Calculated properties

A neutral Te vacancy (site 2 of 4) in a sheet of ReTe2 (36-atom host supercell) was studied in HSE06 (remark: doubtful), where its electron affinity equals 3.93 eV.
Within PBEsol, Ag2CdSiSeTe3(010) (Cm) (13.1 Å thick film) is found to have an electron affinity of 4.43 eV.
Within HSE06, LaInOSe2(100) (P4/nmm) (8.2 Å thick film) is found to have an electron affinity of 2.84 eV.
Within MS1, Ga2SSeTe(010) (Cm) (7.8 Å thick film) is found to have an electron affinity of 3.73 eV.
Within PBEsol, WTiO4(010) (P2_12_12) (9.9 Å thick film) is found to have an electron affinity of 4.72 eV.
Within WC, the (100) surface of CsAuClF2 (C2/m) (9.4 Å film) is found to have an electron affinity of 4.95 eV.
Within PBEsol, RbNiInCl6(11-20) (P312) (9.5 Å thick film) is found to have an electron affinity of 5.43 eV.
Ge substituting for As (site 2 of 2) in a sheet of As2O3 (1 in 8) was studied in HSE06 (remark: doubtful), where its electron affinity equals 4.23 eV.
Within HSE06, Lu2Zr2O7(110) (C2/m) (5.4 Å thick film) is found to have an electron affinity of 2.67 eV.
Within HSE06, RbAgF2(10-10) (R-3m) (5.9 Å thick film) is found to have an electron affinity of 2.98 eV.
Within PBEsol+D3(BJ), KP(100) (P2_12_12_1) (6.0 Å thick film) is found to have an electron affinity of 1.69 eV.
Within HSE06, Cs2NaVO4(010) (P2_1/m) (15.3 Å thick film) is found to have an electron affinity of 1.10 eV.